Calculated properties

r2SCAN meta-GGA gives hafnium zirconium carbide (HfZr3C) (Pm-3m, #221) an atomic volume of 19.6 Å³/atom. PET-OMat-S (machine-learned potential) predicts that Ca4PCl5 (C2/m, #12) has a formation enthalpy of -2.27 eV/atom. DFT (PBEsol) predicts that ordered Hg0.5Zn0.5Se0.5Te0.5 (Cc, #9) has a G_VRH of 19.27 GPa, a Young's modulus E in the Hill approximation of 51.34 GPa, a νH of 0.332, a longitudinal acoustic velocity (polycrystalline average) of 3.309 km s⁻¹, a transverse sound velocity vt of the polycrystalline aggregate of 1.659 km s⁻¹ and a Debye temperature from elastic constants of 182.4 K. r2SCAN meta-GGA predicts that Ta2VRu3Co3Pt3 (P-1) has a formation enthalpy of -0.35 eV/atom. DFT (PBEsol) predicts that sodium palladium selenide (Na2PdSe2) (Cmc21, #36) (remark: doubtful) has an average ε∞ of 8.569 and a n_avg (long-wavelength limit, mean over directions) of 2.927. DFT (PBEsol) predicts that ordered Cd0.5Zn0.5In2O4 (R3m, #160) has a bulk modulus of 146 GPa. SevenNet-0+D3(BJ) (machine-learned potential) gives silver cadmium indium oxide (AgCd2InO4) (I-42m, #121) an elastic stiffness c44 of 19.02 GPa and a νH of 0.440. PBEsol+U gives ordered Mg0.5Zn0.5BeSe2 (P-42m, #111) an average ε∞ of 5.951, a n_avg (long-wavelength limit, mean over directions) of 2.439 and a birefringence n∥ − n⊥ relative to the optic axis of 0.011. MACE-MPA-0 (machine-learned potential) gives intermetallic WCu2Al (P4mm, #99) an elastic stiffness c44 of 114.3 GPa, a νH of 0.354, a longitudinal acoustic velocity (polycrystalline average) of 5.075 km s⁻¹, a transverse sound velocity vt of the polycrystalline aggregate of 2.412 km s⁻¹ and a Debye temperature from elastic constants of 340.3 K. PET-OMat-S (machine-learned potential) predicts that A15 Zr3Au (remark: without LO-TO splitting) has an ω_max(Γ) of 231 cm^-1. PET-OMat-S (machine-learned potential) predicts that Rb4Li2BiSb (Amm2) (-1.5% uniaxial strain along [001]) has a lowest optical phonon frequency at Γ (imaginary shown as negative) of 37.22 cm^-1. HSE06 hybrid DFT gives ordered Ba0.5Sr0.5InO3 (Fm-3m, #225) a theoretical band gap of 0.00 eV. HSE06 hybrid DFT predicts that Ba2CaMg6Sb6 (P-31m) (remark: doubtful: it includes the strain energy of another functional's geometry) has an alloy formation enthalpy from the P-3m1 parent compounds CaMg2Sb2 and BaMg2Sb2 of 13.73 meV per atom. optB88-vdW+SOC gives intermetallic Zr2VFe3 (R-3m, #166) (pressure: 8 GPa) an average DOS within approximately ±0.2 eV of the Fermi level of 1.148 states/eV per atom, a maximum site-projected spin moment of 1.149 Bohr magnetons and a maximum absolute local orbital moment of 0.048 Bohr magnetons. r²SCAN+D4 gives delafossite AgAlO2 (R-3m) (+2.4% biaxial strain in the (10-10) plane, other dimensions held) an energy relative to the unstrained structure of 17.81 meV per atom and an average in-plane normal stress (+ tensile, − compressive) of 10.22 GPa. r²SCAN+D3(BJ)-ATM predicts that HfTi2O6 (C2) (remark: doubtful: it includes the strain energy of another functional's geometry) has an alloy formation enthalpy from the C2/m parent compounds HfO2 and TiO2 of 21.11 meV per atom. HSE06 hybrid DFT predicts that InGaBP3 (P63mc) (-3% biaxial strain in the (0001) plane) has an atomic volume of 18.0 Å³/atom. DD-RSH-CAM+SOC gives ordered TlCd0.5Zn0.5F3 (P4/mmm, #123) (ε_biax = +1.2% in the (001) plane) a theoretical min. direct gap of 6.567 eV. r2SCAN meta-GGA gives NbW3RuC5 (P3m1) a theoretical band gap of 0.00 eV. HSE06 hybrid DFT gives CaBi2O6 (P-31m) (+1% biaxial strain in the (0001) plane, other dimensions held) a theoretical min. direct gap of 2.884 eV, an energy relative to the unstrained structure of 2.802 meV per atom and an average in-plane normal stress (+ tensile, − compressive) of 2.993 GPa. AM05 gives InSbO3 (R3m, #160) (pressure: 6 GPa) a theoretical band gap of 3.31 eV. DFT (PBEsol) predicts that cerium nickel arsenide (CeNiAs) (P63/mmc, #194) has a lowest optical phonon frequency at Γ (imaginary shown as negative) of 33.86 cm^-1. DFT (PBEsol) predicts that HfAg (P21/m) (remark: doubtful: it relaxed to a cell whose proportions differ from the given one's by over 8%) has a formation enthalpy of 0.04 eV/atom. DFT (PBEsol) gives intermetallic TaNi6In (P4/mmm, #123) an electrical resistivity at 300 K of 12.9 μΩ·cm.